DFT results

HSE06 ΔSCF on r2SCAN+rVV10 geometries gives a Si atom (bonded to 3 Cl and Si) of intact adsorbed Si2Cl6 on amorphous InGaZnO4 with 6.9 OH groups/nm² (coverage 0.86 per nm²) (remark: not checked against measurements; one small patch, and a learned potential made the glass; the surface is metastable, as it has a lower form; at best metastable, as a reacted form is lower; a bond of the surface opens) a core-level Si 2p3/2 binding-energy shift (relative to Si bonded to 3 Cl and Si in gaseous Si2Cl6) of -1.96 eV.
HSE06 ΔSCF on r2SCAN+rVV10 geometries gives a Si atom (in SiH3; bonded to 3 H, and to Si of the surface) of reacted Si2H6 (split into SiH3 (on Si) and H4OSi (with OH from the slab, with no bond to the surface)) on Si(100)(2×1) with 0.5 ML OH and 0.5 ML H paired on each dimer, with OH confined to one side of the row (coverage 0.85 per nm²) (remark: not checked against measurements; other products may be lower) a core-level Si 2p3/2 binding-energy shift (relative to Si bonded to 3 H and Si in gaseous Si2H6) of -1.95 eV.
r2SCAN ΔSCF on r2SCAN+rVV10 geometries predicts that a Si atom (bonded to 3 Cl and Si; one of 2 alike) of intact adsorbed Si2Cl6 on bare α-Al2O3(0001) (coverage 0.73 per nm²) (remark: not checked against measurements; at best metastable, as a reacted form is lower) has a core-level Si 2p3/2 binding-energy shift (relative to Si bonded to 3 Cl and Si in gaseous Si2Cl6) of 0.00 eV, an initial-state part of the Si 2p3/2 shift (relative to Si bonded to 3 Cl and Si in gaseous Si2Cl6) of 0.92 eV and a final-state (screening) part of the Si 2p3/2 shift (relative to Si bonded to 3 Cl and Si in gaseous Si2Cl6) of -0.92 eV.
r2SCAN ΔSCF on r2SCAN+rVV10 geometries gives a Si atom (in H2ISi; bonded to 2 H and I, and to O of the surface) of the adsorbed product of the step O-H* + SiH2I2 → O-SiH2I* + HI on amorphous SiO2 with 4.1 OH groups/nm² (coverage 0.69 per nm²) (remark: not checked against measurements; one small patch, and a learned potential made the glass; the surface is metastable, as it has a lower form; the product may have lower forms) a core-level Si 2p3/2 binding-energy shift (relative to Si bonded to 2 H and 2 I in gaseous SiH2I2) of -0.05 eV, an initial-state part of the Si 2p3/2 shift (relative to Si bonded to 2 H and 2 I in gaseous SiH2I2) of 0.13 eV and a final-state (screening) part of the Si 2p3/2 shift (relative to Si bonded to 2 H and 2 I in gaseous SiH2I2) of -0.18 eV.
r2SCAN ΔSCF on r2SCAN+rVV10 geometries predicts that a Si atom (bonded to 2 F, and to N of the surface) of intact adsorbed SiF2 on β-Si3N4(0001) (6.0 NH2/nm², 6.0 NH/nm²) (coverage 0.67 per nm²) (remark: not checked against measurements; at best metastable, as a reacted form is lower) has a core-level Si 2p3/2 binding-energy shift (relative to Si bonded to 2 F in gaseous SiF2) of -4.82 eV, an initial-state part of the Si 2p3/2 shift (relative to Si bonded to 2 F in gaseous SiF2) of -2.72 eV and a final-state (screening) part of the Si 2p3/2 shift (relative to Si bonded to 2 F in gaseous SiF2) of -2.10 eV.
r2SCAN ΔSCF on r2SCAN+rVV10 geometries gives a Si atom (bonded to 3 H, and to 3 Cu of the surface) of intact adsorbed Si2H6 on adsorbate-free Cu(111) (coverage 1.14 per nm²) (remark: not checked against measurements; partly dissociated, with a bond stretched by over 18%; at best metastable, as a reacted form is lower) a core-level Si 2p3/2 binding-energy shift (relative to Si bonded to 3 H and Si in gaseous Si2H6, after adding the adsorbate-free surface's work function) of -1.71 eV, an initial-state part of the Si 2p3/2 shift (relative to Si bonded to 3 H and Si in gaseous Si2H6, after adding the adsorbate-free surface's work function) of 1.47 eV and a final-state (screening) part of the Si 2p3/2 shift (relative to Si bonded to 3 H and Si in gaseous Si2H6, after adding the adsorbate-free surface's work function) of -3.18 eV.
RPBE ΔSCF on r2SCAN+rVV10 geometries gives a Si atom (in Cl3Si; bonded to 3 Cl, and to 2 Mo of the surface) of the adsorbed product of the step SiCl4 → SiCl3* + Cl* on adsorbate-free Mo(110) (coverage 0.89 per nm²) (remark: not checked against measurements; the product may have lower forms) a core-level Si 2p3/2 binding-energy shift (relative to Si bonded to 4 Cl in gaseous SiCl4, after adding the adsorbate-free surface's work function) of -4.34 eV.
RPBE ΔSCF on r2SCAN+rVV10 geometries predicts that a Si atom (bonded to N and 3 C) of intact adsorbed SiMe3(NMe2) on adsorbate-free W(110) (coverage 0.88 per nm²) (remark: not checked against measurements) has a core-level Si 2p3/2 binding-energy shift (relative to Si bonded to N and 3 C in gaseous SiMe3(NMe2), after adding the adsorbate-free surface's work function) of 0.17 eV.
PBEsol ΔSCF on r2SCAN+rVV10 geometries predicts that a Si atom (in C3H9Si; bonded to 3 C, and to O of the surface) of the adsorbed product of the step O-H* + SiMe3(NMe2) → O-SiMe3* + HNMe2 on OH-terminated 4H-SiC(0001) (one OH per surface Si atom) (coverage 1.02 per nm²) (remark: not checked against measurements; an idealized termination; the product may have lower forms) has a core-level Si 2p3/2 binding-energy shift (relative to Si bonded to N and 3 C in gaseous SiMe3(NMe2)) of -0.16 eV.
PBEsol ΔSCF on r2SCAN+rVV10 geometries gives a Si atom (in H7NSi3; bonded to 2 H and N, and to 2 Ni and Al of the surface) of reacted trisilylamine (split into H7NSi3 (on Al and Ni) and 2 × H (on Ni)) on NiAl(110) (clean surface) (coverage 1.08 per nm²) (remark: not checked against measurements; other products may be lower) a core-level Si 2p3/2 binding-energy shift (relative to Si bonded to 3 H and N in gaseous SiH3(NSi2H6), after adding the adsorbate-free surface's work function) of -1.95 eV.
PBEsol ΔSCF on r2SCAN+rVV10 geometries predicts that a Si atom (bonded to 4 C) of intact adsorbed SiMe4 on Ru(0001)-(2×2) with 0.25 ML of O in hcp sites (coverage 0.99 per nm²) (remark: not checked against measurements; the hole is probably overscreened in this small cell) has a core-level Si 2p3/2 binding-energy shift (relative to Si bonded to 4 C in gaseous SiMe4, after adding the adsorbate-free surface's work function) of -0.49 eV.
RPBE ΔSCF on r2SCAN+rVV10 geometries gives a Si atom (bonded to 4 O, and to Co of the surface) of intact adsorbed Si(OEt)4 on clean Si-Co-Si trilayer-terminated CoSi2(111) (coverage 0.91 per nm²) (remark: not checked against measurements) a core-level Si 2p3/2 binding-energy shift (relative to Si bonded to 4 O in gaseous Si(OEt)4, after adding the adsorbate-free surface's work function) of -0.01 eV.